Compound & Functional & Remark & Reaction energy at infinite separation of the adsorbed species [eV] \\
\hline
conversion of surface-bound PtF6 and Si(CH3)3 into surface-bound PtF5 and SiF(CH3)3 on Pt(111) & rev-vdW-DF2 & this method puts whole depositions too far uphill & -1.30 \\